Sr2FeO4 in P21/c was studied in r2SCAN+U, where its electron effective mass equals 23.00 electron masses.
C7H18N2 in Cmc21 was studied in r2SCAN+rVV10, where its electron effective mass equals 1.30 electron masses.
Within r2SCAN+rVV10, PbTcO4F in C2/m is found to have an electron effective mass of 2.20 electron masses.
LaAg2Cl5 in C2/c was studied in r2SCAN+rVV10, where its electron effective mass equals 0.68 electron masses.